Compound & Symmetry & System & Functional & Volume [Å³ per atom] \\
\hline
Al$_2$CrGe & I4/mmm & at 10 GPa & r2SCAN & 14 \\
Al$_2$GaN$_4$Sc & Cmmm & at 6 GPa & HSE06 & 9 \\